{"formula": "CsPtF6", "sg": "R-3m", "xc": "r²SCAN+SOC", "density of states within about 0.2 eV of the Fermi energy [states/eV per atom]": 0.701}
{"formula": "AuAgCu2", "sg": "P4/mmm", "case": "neutral Au vacancy, 32-atom cell, from the pure elements", "xc": "vdW-DF-cx", "remark": "doubtful: it includes the strain energy of another functional's geometry", "formation enthalpy [eV]": 1.90}
{"formula": "PtSbAs", "sg": "P21/c", "case": "(010) surface, 9.4 Å film", "xc": "hybrid DFT (HSE06)", "work function Φ [eV]": 4.98}
{"formula": "CdZnS2", "sg": "Pmc21, #26", "case": "(110) facet, 10.2 Å film", "xc": "r²SCAN+D3(BJ)-ATM", "theoretical direct band gap [eV]": 2.237}
{"formula": "Ta4Co5Sb5", "sg": "I-4, #82", "case": "iron-for-cobalt substitution (7-fold site), 1 in 10", "xc": "hybrid DFT (HSE06)", "theoretical widest DOS gap near the Fermi level EF [eV]": 1.099, "theoretical energy of the lowest unoccupied state relative to the highest occupied state [eV]": 1.099, "net spin magnetisation per cell [Bohr magnetons]": 1, "maximum local spin moment [Bohr magnetons]": 1.836}
{"formula": "NbSn", "sg": "Cmcm", "case": "(010) surface, 10.2 Å film", "xc": "MS-B86bl", "remark": "doubtful: it includes the strain energy of another functional's geometry", "γ_surf [J m⁻²]": 1.18}
{"formula": "SrGe2P2", "sg": "R-3m, #166", "case": "silicon-for-phosphorus substitution, 1 in 14", "xc": "r²SCAN+rVV10", "cell parameter a [angstrom]": 3.861, "lattice parameter c [angstrom]": 25.34, "average distance from the dopant site to its 3 nearest neighbors [angstrom]": 2.483, "atomic volume change ΔΩ/Ω0 [%]": -0.071}
{"formula": "Mg4NiPtS8", "sg": "C2/m, #12", "xc": "PBEsol+DMFT", "theoretical bandgap [eV]": 0.00}
{"formula": "TaGaOCl4", "case": "sheet", "xc": "DFT (LDA)", "conduction band minimum below the vacuum level [eV]": 5.32}
{"formula": "W3Mo3RuIr", "sg": "R3, #146", "case": "platinum-for-iridium substitution, 1 in 4", "xc": "r²SCAN-L", "density of states within about 0.4 eV of the Fermi energy [states/eV per atom]": 1.016}
{"formula": "stannite-type Cu2HgSnTe4", "case": "bismuth-for-tin substitution, 1 in 4", "xc": "PBEsol+D3(BJ)", "remark": "doubtful: it includes the strain energy of another functional's geometry", "energy of substitution [eV]": 0.86}
{"formula": "beta-NaFeO2-type MgSiN2", "case": "niobium-for-silicon substitution, 1 in 8", "measured": "undoped MgSiN2 (Pna21): band gap = 5.6 eV (X-ray emission and absorption)", "xc": "hybrid DFT (HSE06)", "theoretical widest DOS gap near the Fermi level EF [eV]": 3.000, "theoretical energy of the lowest unoccupied state relative to the highest occupied state [eV]": 1.831, "net spin magnetisation per cell [Bohr magnetons]": 1}